With r²SCAN+rVV10, we obtain for Au2InAlSe4 (I-4) a colour CIELAB (L*) of 62, a colour CIELAB (a*) of 5, a colour CIELAB (b*) of 8 and a colour CIELAB (C*) of 9. With DFT-r2SCAN, we obtain for the 121Sb Mössbauer spectrum of GaSbO4 (P21/c) an isomer shift against InSb (Sb) of 8.32 mm/s, a quadrupole coupling (Sb) of 5.43 mm/s, a field gradient Vzz (Sb) of -12.4 ×10²¹ V/m² and a field gradient's asymmetry (Sb) of 0.15. Calculations on layered LiRhO2 (R-3m) with DFT-r2SCAN yield a gap slope with pressure of 13.3 meV/GPa, a calculated gap slope with log volume of -1.71 eV, a calculated least direct gap slope with log volume of -1.39 eV and a hydrostatic bulk modulus of 129 GPa. With r²SCAN+U, we obtain for CsRa2Cr2F11 (I4/mmm) a sizes of spin moments (with spin-orbit coupling, Cr) of 2.40 μB. Calculations on Ga2Te3 (Imm2) with GW (G₀W₀@r²SCAN) yield a calculated band gap of 1.21 eV. In experiments on Ga2Te3 (sphalerite type, F-43m), the band gap is 1.1 eV. With DFT-r2SCAN, we obtain for LaCuAl (P-62m) a states at the Fermi level of 0.51 per eV per atom. With r²SCAN+rVV10, we obtain for LaAg2Bi2 (Cmcm) a states at the Fermi level per eV per atom of its element (La 5d) of 0.30, a states at the Fermi level per eV per atom of its element (La 4f) of 0.072, a states at the Fermi level per eV per atom of its element (Ag 4d) of 0.029, a states at the Fermi level per eV per atom of its element (Bi 6s) of 0.023 and a states at the Fermi level per eV per atom of its element (Bi 6p) of 0.27. With r²SCAN+rVV10, we obtain for C32H20Cl4F6N4NiS2 (P-1) a quadrupole coupling size (S) of 28.9 MHz and a highest NQR line (S) of 14.6 MHz. With DFT-r2SCAN, we obtain for Mg2ZnIn (Pmmm) an electrons per atom (filled shells, Zn 3d) of 10, a band centre from the Fermi level (filled shells, Zn 3d) of -7.51 eV, an electrons per atom (filled shells, In 5s) of 1.5, a band centre from the Fermi level (filled shells, In 5s) of -5.65 eV, an electrons per atom (filled shells, In 5p) of 3.2 and a band centre from the Fermi level (filled shells, In 5p) of -3.06 eV. With DFT-HSE06, we obtain for Sr3Ca5Mn7TiO24 (Cm) a sizes of the largest moments within atomic spheres (Mn) of 2.56 μB. With DFT-r2SCAN, we obtain for Ti3NbC2P2 (P3m1) a volume of 12.8 Å³/atom. With DFT-r2SCAN, we obtain for Ag3Zn2Ga3 (P-1) an absorption of a small sphere in water (400 to 700 nm) of 11 μm²/μm³ and an absorption of a small sphere in water (700 to 1350 nm) of 2.5 μm²/μm³. Calculations on Ag3NbO4 (C2/c) with DFT-r2SCAN yield an energy above hull of 54 meV/atom, a cohesive energy of 4.61 eV/atom and a density of 6.47 g/cm³. With r²SCAN+rVV10, we obtain for C10H10BrNS (P-1) a formation energy of -0.02 eV/atom. Calculations on CoPd2O6 (P-31m) with r²SCAN+U+rVV10 shifted to the HSE06 gap yield a refractive index at 589 nm (across c) of 3.63 and a refractive index at 589 nm (along c) of 2.74. With r²SCAN+rVV10, we obtain for CHCuN7 (P212121) a bulk modulus of 27 GPa.